We ran HSE06 (partly with r2SCAN force constants) + T-matrix and Boltzmann transport on a Feᵢ center in cubic diamond (carbon) (neutral, 2 unpaired electrons) (remark: the same calculation in r2SCAN missed its lab check; leaves out scattering by the defect's spin or reorientation; from a small supercell, whose images affect the defect strongly) and found that its 300 K lattice thermal conductivity at a defect density of 1E17 cm-3 is 2580 W m-1 K-1, its κ_L at room temperature with 1 × 10¹⁸ defects/cm³ is 2300 W m-1 K-1, its phonon contribution to the thermal conductivity at room temperature with 1 × 10¹⁹ defects per cm³ is 1320 W m-1 K-1 and its lattice thermal conductivity (LTC) with 1 × 10^20 defects/cm^3 at room temperature is 422 W m-1 K-1.
We ran r2SCAN + T-matrix and Boltzmann transport on an As_Zn center in zinc oxide (ZnO) (charge +3, no free-carrier scattering, 1e20 defects/cm³, averaged over directions) (remark: this method missed its lab check on dopants that give free carriers; the defect's scattering is probably a little low) and found that its κ_L (300 K, boundary MFP 20 nm) is 7.53 W m-1 K-1, its κ_L (300 K, boundary MFP 100 nm) is 12.3 W m-1 K-1 and its κ_L (300 K, boundary MFP 1000 nm) is 18.7 W m-1 K-1.
We ran HSE06 (partly with r2SCAN force constants) + T-matrix and Boltzmann transport on a Tl_Si center in silicon (Si) (charge -1, no free-carrier scattering, 1e20 defects/cm³) (remark: the same calculation in r2SCAN missed its lab check on dopants that give free carriers) and found that its κ_L (300 K, defect mass perturbation only) is 60.3 W m-1 K-1 and its κ_lat at room temperature with the defect modeled as a pure force-constant perturbation is 128 W m-1 K-1.
We ran HSE06 (partly with r2SCAN force constants) + T-matrix and Boltzmann transport on a Si_As center in cubic boron arsenide (charge -1, no free-carrier scattering, 1e20 defects/cm³) (remark: the same calculation in r2SCAN missed its lab check on dopants that give free carriers) and found that its κ_L (300 K, boundary MFP 20 nm) is 20.9 W m-1 K-1, its κ_L (300 K, boundary MFP 100 nm) is 64.9 W m-1 K-1 and its κ_L (300 K, boundary MFP 1000 nm) is 165 W m-1 K-1.
We ran PBEsol (partly with r2SCAN force constants) + T-matrix and Boltzmann transport on a Zn_Al center in sapphire (alumina) (charge -1, no free-carrier scattering, 1e20 defects/cm³, averaged over directions) (remark: the same calculation in r2SCAN missed its lab check on dopants that give free carriers) and found that its κ_L (300 K, defect mass perturbation only) is 32.5 W m-1 K-1.
When a C_Al center in aluminum nitride (AlN) (charge -1, C relaxed off the site, no free-carrier scattering, 1e20 defects/cm³) is calculated with r2SCAN + T-matrix and Boltzmann transport (remark: this method missed its lab check on dopants that give free carriers; the defect's scattering is probably a little low), the κ_L (⊥ c, 300 K) is 184 W m-1 K-1 and the κ_L ∥ c at room temperature is 175 W m-1 K-1.
We ran PBEsol (partly with r2SCAN force constants) + T-matrix and Boltzmann transport on a substitutional zinc impurity at the boron site in BN (boron nitride) (space group F-43m, no. 216) (1E20 defects/cc, defect charge -1, free-carrier scattering off) (remark: the same calculation in r2SCAN missed its lab check on dopants that give free carriers; the defect's scattering is probably a little low) and found that its κ_L (300 K, boundary MFP 20 nm) is 57.6 W m-1 K-1, its κ_L (300 K, boundary MFP 100 nm) is 140 W m-1 K-1 and its κ_L (300 K, boundary MFP 1000 nm) is 237 W m-1 K-1.
When a Sn_Hf center in m-hafnium oxide (charge -2, no free-carrier scattering, 1e20 defects/cm³, axes a < b < c) is calculated with HSE06 (partly with r2SCAN force constants) + T-matrix and Boltzmann transport (remark: the same calculation in r2SCAN missed its lab check on dopants that give free carriers; the defect's scattering is probably a little low; the host's anharmonic force constants fit less well than usual), the lattice thermal conductivity along the a axis at room temperature is 11.2 W m-1 K-1, the κ_ph (∥ b, T = 300 K) is 11.9 W m-1 K-1 and the phonon thermal conductivity normal to the (001) plane at room temperature is 9.45 W m-1 K-1.
We ran r2SCAN + T-matrix and Boltzmann transport on a Ti_B center in cubic boron phosphide (charge +1, Ti relaxed off the site, no free-carrier scattering, 1e20 defects/cm³) (remark: this method missed its lab check on dopants that give free carriers) and found that its κ_L (300 K, boundary MFP 20 nm) is 24.0 W m-1 K-1, its κ_L (300 K, boundary MFP 100 nm) is 47.7 W m-1 K-1 and its κ_L (300 K, boundary MFP 1000 nm) is 78.6 W m-1 K-1.
When a Mn_Ga center in gallium nitride (GaN) (neutral, 4 unpaired electrons, 1e20 defects/cm³) is calculated with r2SCAN + T-matrix and Boltzmann transport (remark: this method missed its lab check; leaves out scattering by the defect's spin or reorientation), the κ_L (⊥ c, 300 K) is 130 W m-1 K-1 and the κ_L ∥ c at room temperature is 121 W m-1 K-1.
When a Hᵢ center in 3C-silicon carbide (space group F4̄3m, no. 216) (charge -1, no free-carrier scattering, 1e20 defects/cm³) is calculated with HSE06 (partly with r2SCAN force constants) + T-matrix and Boltzmann transport (remark: the same calculation in r2SCAN missed its lab check on dopants that give free carriers; the defect's scattering is probably a little low; may not be converged in the phonon mesh), the κ_lat at room temperature with defect-induced IFC changes alone (defect mass set to zero) is 346 W m-1 K-1.
We ran HSE06 (partly with r2SCAN force constants) + T-matrix and Boltzmann transport on a P_Ga center in gallium antimonide (GaSb) (neutral, 1e20 defects/cm³) (remark: the same calculation in r2SCAN missed its lab check; rough, as its electronic state depends on the k-points; the force constants are rough) and found that its κ_L (300 K, defect mass perturbation only) is 37.6 W m-1 K-1 and its κ_lat at room temperature with the defect modeled as a pure force-constant perturbation is 12.6 W m-1 K-1.
We ran r2SCAN + T-matrix and Boltzmann transport on Bi on Ge's site in diamond-cubic Ge (space group Fd-3m) (charge +1, no free-carrier scattering) (remark: this method missed its lab check on dopants that give free carriers) and found that its 300 K lattice thermal conductivity at a defect density of 1E17 cm-3 is 60.3 W m-1 K-1, its κ_L at room temperature with 1 × 10¹⁸ defects/cm³ is 59.3 W m-1 K-1, its phonon contribution to the thermal conductivity at room temperature with 1 × 10¹⁹ defects per cm³ is 53.4 W m-1 K-1, its lattice thermal conductivity (LTC) with 1 × 10^20 defects/cm^3 at room temperature is 36.3 W m-1 K-1 and its lattice thermal conductivity κ_L (300 K, 1e21 defects/cm³) is 15.0 W m-1 K-1.
We ran HSE06 (partly with r2SCAN force constants) + T-matrix and Boltzmann transport on Be on Zn's site in ZnInGaO4 (space group R3m) (ordered model, neutral, 1e20 defects/cm³, averaged over directions) (remark: the same calculation in r2SCAN missed its lab check; the real, disordered material conducts heat much less well) and found that its κ_L (300 K, boundary MFP 20 nm) is 5.32 W m-1 K-1, its κ_L (300 K, boundary MFP 100 nm) is 9.41 W m-1 K-1 and its κ_L (300 K, boundary MFP 1000 nm) is 16.1 W m-1 K-1.
We ran PBEsol (partly with r2SCAN force constants) + T-matrix and Boltzmann transport on an Au_Sn center in rutile tin dioxide (space group P4₂/mnm, no. 136) (charge +1, no free-carrier scattering, 1e20 defects/cm³) (remark: the same calculation in r2SCAN missed its lab check on dopants that give free carriers; the defect's scattering is probably a little low) and found that its κ_L (⊥ c, 300 K) is 27.7 W m-1 K-1 and its κ_L ∥ c at room temperature is 41.1 W m-1 K-1.
We ran PBEsol (partly with r2SCAN force constants) + T-matrix and Boltzmann transport on a Na_Ga center in gallium phosphide (GaP) (charge -2, no free-carrier scattering, 1e20 defects/cm³) (remark: the same calculation in r2SCAN missed its lab check on dopants that give free carriers; the defect's scattering is probably a little low) and found that its κ_L (300 K, boundary MFP 20 nm) is 5.87 W m-1 K-1, its κ_L (300 K, boundary MFP 100 nm) is 11.4 W m-1 K-1 and its κ_L (300 K, boundary MFP 1000 nm) is 18.6 W m-1 K-1.
We ran PBEsol (partly with r2SCAN force constants) + T-matrix and Boltzmann transport on a Ta_Ga center in monoclinic gallium oxide (octahedral Ga site, charge +2, no free-carrier scattering, 1e20 defects/cm³, averaged over directions) (remark: the same calculation in r2SCAN missed its lab check on dopants that give free carriers; the defect's scattering is probably a little low) and found that its κ_lat at room temperature with the defect modeled as a pure force-constant perturbation is 14.2 W m-1 K-1.
We ran PBEsol (partly with r2SCAN force constants) + T-matrix and Boltzmann transport on Cd on Mg's site in MgO (space group Fm-3m) (neutral) (remark: the same calculation in r2SCAN missed its lab check) and found that its 300 K lattice thermal conductivity at a defect density of 1E17 cm-3 is 54.2 W m-1 K-1, its κ_L at room temperature with 1 × 10¹⁸ defects/cm³ is 53.9 W m-1 K-1, its phonon contribution to the thermal conductivity at room temperature with 1 × 10¹⁹ defects per cm³ is 51.8 W m-1 K-1, its lattice thermal conductivity (LTC) with 1 × 10^20 defects/cm^3 at room temperature is 41.3 W m-1 K-1 and its lattice thermal conductivity κ_L (300 K, 1e21 defects/cm³) is 19.4 W m-1 K-1.
When a P_In center in indium arsenide (InAs) (charge +2, no free-carrier scattering, 1e20 defects/cm³) is calculated with PBEsol (partly with r2SCAN force constants) + T-matrix and Boltzmann transport (remark: the same calculation in r2SCAN missed its lab check on dopants that give free carriers; the host's gap nearly or wholly closes in this functional), the κ_L (300 K, defect mass perturbation only) is 17.0 W m-1 K-1.
When a Mg_Ge center in zinc-blende Ge₀.₅Si₀.₅ (ordered model, neutral, 2 unpaired electrons) is calculated with r2SCAN + T-matrix and Boltzmann transport (remark: this method missed its lab check; leaves out scattering by the defect's spin or reorientation; the change in the bonds probably reaches beyond the atoms calculated; rough, as its electronic state depends on the k-points; the real, disordered material conducts heat much less well; sensitive to a small gap between the defect's levels), the 300 K lattice thermal conductivity at a defect density of 1E17 cm-3 is 127 W m-1 K-1, the κ_L at room temperature with 1 × 10¹⁸ defects/cm³ is 123 W m-1 K-1, the phonon contribution to the thermal conductivity at room temperature with 1 × 10¹⁹ defects per cm³ is 94.8 W m-1 K-1, the lattice thermal conductivity (LTC) with 1 × 10^20 defects/cm^3 at room temperature is 43.1 W m-1 K-1 and the lattice thermal conductivity κ_L (300 K, 1e21 defects/cm³) is 14.1 W m-1 K-1.
When Sn on Al's site in AlSb (space group F-43m) (charge +1, no free-carrier scattering) is calculated with PBEsol (partly with r2SCAN force constants) + T-matrix and Boltzmann transport (remark: the same calculation in r2SCAN missed its lab check on dopants that give free carriers; the defect's scattering is probably a little low), the 300 K lattice thermal conductivity at a defect density of 1E17 cm-3 is 40.7 W m-1 K-1, the κ_L at room temperature with 1 × 10¹⁸ defects/cm³ is 40.3 W m-1 K-1, the phonon contribution to the thermal conductivity at room temperature with 1 × 10¹⁹ defects per cm³ is 36.7 W m-1 K-1, the lattice thermal conductivity (LTC) with 1 × 10^20 defects/cm^3 at room temperature is 24.0 W m-1 K-1 and the lattice thermal conductivity κ_L (300 K, 1e21 defects/cm³) is 10.2 W m-1 K-1.
When a Sn_As center in gallium arsenide (GaAs) (charge -1, no free-carrier scattering, 1e20 defects/cm³) is calculated with HSE06 (partly with r2SCAN force constants) + T-matrix and Boltzmann transport (remark: the same calculation in r2SCAN missed its lab check on dopants that give free carriers), the κ_L (300 K, defect mass perturbation only) is 40.8 W m-1 K-1.
We ran HSE06 (partly with r2SCAN force constants) + T-matrix and Boltzmann transport on a Ga_Al center in zinc-blende aluminum phosphide (neutral) (remark: the same calculation in r2SCAN missed its lab check) and found that its 300 K lattice thermal conductivity at a defect density of 1E17 cm-3 is 105 W m-1 K-1, its κ_L at room temperature with 1 × 10¹⁸ defects/cm³ is 104 W m-1 K-1, its phonon contribution to the thermal conductivity at room temperature with 1 × 10¹⁹ defects per cm³ is 95.7 W m-1 K-1, its lattice thermal conductivity (LTC) with 1 × 10^20 defects/cm^3 at room temperature is 62.4 W m-1 K-1 and its lattice thermal conductivity κ_L (300 K, 1e21 defects/cm³) is 25.7 W m-1 K-1.
When an As_P center in indium phosphide (InP) (neutral, 1e20 defects/cm³) is calculated with PBEsol (partly with r2SCAN force constants) + T-matrix and Boltzmann transport (remark: the same calculation in r2SCAN missed its lab check), the κ_L (300 K, defect mass perturbation only) is 39.3 W m-1 K-1 and the κ_lat at room temperature with the defect modeled as a pure force-constant perturbation is 47.5 W m-1 K-1.
When a Hᵢ center in indium nitride (InN) (charge +1, no free-carrier scattering, 1e20 defects/cm³, averaged over directions) is calculated with PBEsol (partly with r2SCAN force constants) + T-matrix and Boltzmann transport (remark: the same calculation in r2SCAN missed its lab check on dopants that give free carriers; the defect's scattering is probably a little low; from a small supercell, whose images affect the defect strongly; the host's gap nearly or wholly closes in this functional; rough, as an atom is too loosely held to be harmonic), the κ_L (300 K, boundary MFP 20 nm) is 9.72 W m-1 K-1, the κ_L (300 K, boundary MFP 100 nm) is 21.3 W m-1 K-1 and the κ_L (300 K, boundary MFP 1000 nm) is 39.3 W m-1 K-1.
We ran PBEsol (partly with r2SCAN force constants) + T-matrix and Boltzmann transport on a Znᵢ center in β-silicon nitride (space group P6₃/m, no. 176) (charge +2, no free-carrier scattering, averaged over directions) (remark: the same calculation in r2SCAN missed its lab check on dopants that give free carriers; the defect's scattering is probably a little low; this method makes the pure crystal's conductivity far too high; rough, as an atom is too loosely held to be harmonic) and found that its 300 K lattice thermal conductivity at a defect density of 1E17 cm-3 is 163 W m-1 K-1, its κ_L at room temperature with 1 × 10¹⁸ defects/cm³ is 161 W m-1 K-1, its phonon contribution to the thermal conductivity at room temperature with 1 × 10¹⁹ defects per cm³ is 150 W m-1 K-1, its lattice thermal conductivity (LTC) with 1 × 10^20 defects/cm^3 at room temperature is 105 W m-1 K-1 and its lattice thermal conductivity κ_L (300 K, 1e21 defects/cm³) is 41.3 W m-1 K-1.
When a Sn_As center in aluminum arsenide (AlAs) (charge -1, no free-carrier scattering) is calculated with r2SCAN + T-matrix and Boltzmann transport (remark: this method missed its lab check on dopants that give free carriers; the defect's scattering is probably a little low), the 300 K lattice thermal conductivity at a defect density of 1E17 cm-3 is 100 W m-1 K-1, the κ_L at room temperature with 1 × 10¹⁸ defects/cm³ is 97.9 W m-1 K-1, the phonon contribution to the thermal conductivity at room temperature with 1 × 10¹⁹ defects per cm³ is 81.8 W m-1 K-1, the lattice thermal conductivity (LTC) with 1 × 10^20 defects/cm^3 at room temperature is 43.9 W m-1 K-1 and the lattice thermal conductivity κ_L (300 K, 1e21 defects/cm³) is 17.9 W m-1 K-1.
When a vacancy on the O sublattice of bixbyite indium oxide (charge +2, no free-carrier scattering) is calculated with PBEsol (partly with r2SCAN force constants) + T-matrix and Boltzmann transport (remark: the same calculation in r2SCAN missed its lab check on dopants that give free carriers; the defect's scattering is probably a little low; the change in the bonds probably reaches beyond the atoms calculated; a lower structure may have been missed; this charge state may not be the stable one), the 300 K lattice thermal conductivity at a defect density of 1E17 cm-3 is 12.8 W m-1 K-1, the κ_L at room temperature with 1 × 10¹⁸ defects/cm³ is 12.8 W m-1 K-1, the phonon contribution to the thermal conductivity at room temperature with 1 × 10¹⁹ defects per cm³ is 12.6 W m-1 K-1, the lattice thermal conductivity (LTC) with 1 × 10^20 defects/cm^3 at room temperature is 11.1 W m-1 K-1 and the lattice thermal conductivity κ_L (300 K, 1e21 defects/cm³) is 7.00 W m-1 K-1.